DFT-HSE06 predicts that Sc<sub>Al</sub> in rhombohedral perovskite LaAlO<sub>3</sub> (in its lowest form at each charge) (remark: rough, as the host's stress is far from linear; the supercell may bias an open shell's anisotropy; not checked against measurements) has a (+1/0) charge transition level above the VBM at -1.5% hydrostatic volume change of 0.098 eV, a (+1/0) charge transition level above the VBM at +1.5% hydrostatic volume change of 0.127 eV, a (+1/0) charge transition level above the VBM at +2% biaxial strain in the (001) plane of 0.131 eV, an ε(+1/0) − E<sub>VBM</sub> for the lowest-energy orientation under [100] uniaxial stress at -1% strain of 0.014 eV and an ε(+1/0) − E<sub>VBM</sub> for the lowest-energy orientation under [100] uniaxial stress at +1% strain of 0.089 eV. DFT-r2SCAN gives an O atom (bonded to 1 In and 2 Ga; 3.32 Å from the defect) at interstitial H (charge +1; as a hydroxyl; nearest metals Ga at 2.3 Å, Ga at 2.5 Å, Ga at 2.6 Å, In at 2.8 Å and In at 2.9 Å) in amorphous In-Ga mixed oxide with a molar In-to-Ga ratio of 1:2 (remark: such values missed their lab check; a learned potential made the glass) a ¹⁷O QCC (C_Q) of 5.94 MHz and an asymmetry parameter of the nuclear quadrupole interaction of 0.37. PBE0-D4//rev-vdW-DF2 gives solid Pd(C9H5F5NO)2 (C9H5F5NO has SMILES [O-]C(=Cc1ccccn1)C(F)(F)C(F)(F)F) (molecular crystal, space group P21/c, 2 formula units per primitive cell) (remark: the same calculation in rev-vdW-DF2 missed its lab check on differences between like compounds) a molar enthalpy of sublimation at T = 298 K of 144.2 kJ/mol. r2SCAN with a full core hole predicts that an O atom (of a hydroxyl; neighbours Zn at 2.06 Å (which has 4 O), In at 2.11 Å (5 O), Zn at 2.26 Å (5 O); H at 0.978 Å; 0.98 Å from the defect) at interstitial H (charge +1; as a hydroxyl; nearest metals Zn at 2.2 Å, Ga at 2.4 Å, Zn at 2.6 Å, Zn at 2.7 Å and In at 2.7 Å) in amorphous InGaZnO4 (cooled at 270 K/ps) (1 eV broadening, energy scale calibrated to ZnO's measured peak) (remark: such values missed their lab check; a learned potential made the glass) has an O K-edge onset energy (σ = 0.25 Mb) of 533.04 eV, an E<sub>centroid</sub> (O K-edge XAS, 528–548 eV) of 539.39 eV and an O K-edge NEXAFS peak energy (sole peak) of 537.8 eV.